In3GaAl2Sb6 [P3m1, No. 156] was studied in DFT-PBEsol, where its formation energy per atom equals -0.09 eV atom⁻¹.
CdZn2SSe2 [P3m1, No. 156] was studied in r²SCAN+D3(BJ) (remark: doubtful: it includes the strain energy of another functional's geometry), where its formation energy per atom equals -0.84 eV atom⁻¹.
Within DFT-PBE, Ca2PdHgO4 [P4/mmm] (remark: doubtful: it includes the strain energy of another functional's geometry) is found to have a formation energy per atom of -1.42 eV atom⁻¹.
Within DFT-PBEsol, NiCdIn8 [C222] is found to have a formation energy per atom of 0.00 eV atom⁻¹.
NbMoS2Se2 [P3m1] was studied in PBE+D3(BJ), where its formation energy per atom equals -0.92 eV atom⁻¹.
Within DFT-PBEsol, a nanosheet of MoS2 is found to have a formation energy per atom of -0.97 eV atom⁻¹.
TaWN2 [Pmm2, No. 25] was studied in DFT-PBE, where its formation energy per atom equals -0.61 eV atom⁻¹.
Within optB86b-vdW, Mo2S3Te [Pmn21] (remark: doubtful: it includes the strain energy of another functional's geometry) is found to have a formation energy per atom of -0.84 eV atom⁻¹.